Computed values

Crystal  Case  Method  Remark  Nearest-neighbor Cl-Zr distance (charge state -5) [Å]
ferroelectric orthorhombic zirconium dioxide  Cl at an interstitial site  DD-RSH-CAM  this charge state isn't settled  2.44